Calculated properties

formula; symmetry; case; method; remark; result
beta-SbO2; C2/c; F on O's site, site 8f at 0.19 0.45 0.68, in the growth that favours it most; r2SCAN with HSE06 band edges; -; "formation energy at the VBM for charge state +1 -1.63 eV; formation energy at the VBM for charge state -1 4.21 eV"
tetragonal PS4Y; I41/acd; point defect Cl_S, 32g site at (0.09, 0.11, 0.0); r2SCAN with HSE06 band edges; further charges may be stable; PL FWHM (300 K, hole capture, initial charge -1) 0.49 eV
monoclinic O2Zr; P21/c; Ge_Zr–Y_Zr pair; HSE06; the host may rearrange around Ge_Zr–Y_Zr(+1); "(0/+) thermodynamic transition level above the valence band edge 0.32 eV; (0/+) thermodynamic transition level below the conduction band edge 4.89 eV"
orthorhombic CH3N5OZn(1 0 0) surface; Pbcm; H termination above O, from the bulk band edges; r2SCAN+rVV10; -; electron affinity χ 1.29 eV
monoclinic Bi2IrO6(0 1 0) surface; Pc; O termination above O and O; r2SCAN; -; workfunction 5.96 eV
cubic AlCrMnV(1 1 1) surface; F-43m; V termination above Mn and, on the other side, Cr termination above Al; r2SCAN; -; "γ_avg 2.53 J m⁻²; mean surface stress (fxx + fyy)/2 (tension positive) -1.4 N/m"
monoclinic O5TaV; P21/c; one tantalum and one vanadium atom with their lattice sites swapped, charge: 0; r2SCAN; -; E_f (close antisite pair) 1.61 eV
Ba2LaInTe5; Cmc21; (100) surface, ending in half a plane of Ba2LaInTe5 over Ba2LaInTe5, from the bulk band edges; r2SCAN+rVV10; -; electron affinity χ 3.80 eV
ScLuO3; Ia-3; random substitutional alloy; r2SCAN; -; "mean Sc–O NN distance 2.14 Å; mean Lu–O NN distance 2.21 Å"
orthorhombic ordered CdTe0.75Se0.25(0 1 0) surface; Pmm2; CdTe termination above CdSe, from the bulk band edges; HSE06; -; electron affinity χ 4.41 eV
Mg5ZnO6; C2/m; Mg vacancy, site 4g at 0 0.33 0; r2SCAN with HSE06 band edges; further charges may be stable; "number of unpaired electrons (q = -1) 1; number of unpaired electrons (q = -2) 0.00"
C15 Al2Gd(1 1 0) surface; -; GdAl termination above Al; r2SCAN; -; workfunction 3.54 eV
cubic Pt2Sr(1 1 1) surface; Fd-3m; a half-occupied layer of Pt termination above Sr; r2SCAN; -; E_surf 1.16 J m⁻²
Ge-I; -; Sb_Ge–Sb_Ge pair; HSE06; -; "(0/2+) thermodynamic transition level above the valence band edge 0.64 eV; (0/2+) thermodynamic transition level below the conduction band edge 0.11 eV"
triclinic AlCu2InSSe3(0 1 -1) surface; P1; Cu termination above S, from the bulk band edges; HSE06; -; E_vac − E_VBM 5.79 eV
tetragonal Mn3O2Sb2Sr2(1 1 8) surface; I4/mmm; a half-occupied layer of Mn termination above SrSb; r2SCAN; -; vertical relaxation of surface manganese (negative towards the centre of the slab) -0.41 Å
Ba2ZnBi2; Ibam; La on Ba's site; HSE06; -; "(0/+) thermodynamic transition level above the valence band edge 0.53 eV; (0/+) thermodynamic transition level below the conduction band edge 0.02 eV"
BaNi(SO4)2; C2/m; (100) surface, ending in O over O, from the bulk band edges; r2SCAN+U; -; electron affinity χ 3.59 eV
rhombohedral N8Sc5Ti3(0001) surface; R-3m; a half-occupied layer of Sc termination above 4 N; r2SCAN; -; workfunction 3.53 eV
monoclinic Na2O8P2V(0 1 0) surface; P21/c; Na termination above O and O; r2SCAN+U; -; on-site magnetic moment μ of the outermost V atoms 0.73 μ_B
monoclinic Bi7F11O5; C2; point defect V_Bi (q = 0), 2a site (0, 0, 0), Bi-rich conditions; r2SCAN; -; formation enthalpy 6.04 eV
tetragonal PSnSr(1 0 0) surface; P4/nmm; PSnSr termination above PSnSr; r2SCAN+rVV10; -; mean tensile surface stress (τ11 + τ22)/2 0.3 N/m
tetragonal Al8Fe4Hf(1 1 0) surface; I4/mmm; 2 Fe termination above 2 Al; r2SCAN; -; workfunction 4.12 eV
Pt2GaSn; P21/m; (001) surface, ending in Ga over 2 Pt; r2SCAN; -; workfunction 4.59 eV
cubic O8Sr6Zr; Fm-3m; point defect Sr_Zr; r2SCAN with HSE06 band edges; further charges may be stable; "zero-phonon line for electron capture in charge state -1 3.49 eV; relaxation energy for electron capture in charge state -1 0.80 eV; mean phonon energy ħω for electron capture at q = -1 39 meV; S (Huang–Rhys, lower bound) for e⁻ capture at q = -1 20.7; classical barrier height Eb for radiationless electron capture at defect charge -1 2.25 eV; Eem (radiative e⁻ capture, initial charge -1) 2.69 eV"
orthorhombic Al4CO4; Cmc21; point defect H_i, defect formation energy minimized over growth conditions; r2SCAN with HSE06 band edges; -; "formation energy at the VBM for charge state +1 -1.44 eV; formation energy at the VBM for charge state 0 2.78 eV; formation energy at the VBM for charge state -1 5.72 eV"
Y3Al5O12; -; Fe migration by the interstitial mechanism, garnet, charge +3, unpaired electrons: 5; r2SCAN; this method missed its lab check; energy barrier for migration in three dimensions 0.91 eV
InO; I4/mmm; (001) surface, ending in In over 2 O, from the bulk band edges; r2SCAN; -; electron affinity χ 4.32 eV
SrZrSi2O7; P21/c; (100) surface, ending in O over O and Si, from the bulk band edges; HSE06; -; E_vac − E_VBM 8.61 eV
marcasite-type RuAs2; Pnnm; -; r2SCAN; -; nearest-neighbour bond length d(Ru–As) 2.46 Å
triclinic Li8O9Ta2; P-1; point defect Dy_Li, 2i site at (0.29, 0.63, 0.05); r2SCAN with HSE06 band edges; further charges may be stable; PL FWHM (300 K, hole capture, initial charge +1) 0.72 eV
Ti0.625Zr0.375O2; Pbca; random substitutional alloy; r2SCAN; -; mean atomic volume 11.7 Å^3/atom